Within ωB97X-D3(BJ), gaseous Fe(CO)3(NMe3) (name: tricarbonyl(trimethylamine)iron) is found to have a center–ligand internuclear distance R(Fe–C) of 1.838 Å, a Fe–N interatomic distance of 2.099 Å, an angle between two Fe–C bonds of 99 ° and a ∠C–Fe–N of 119 °.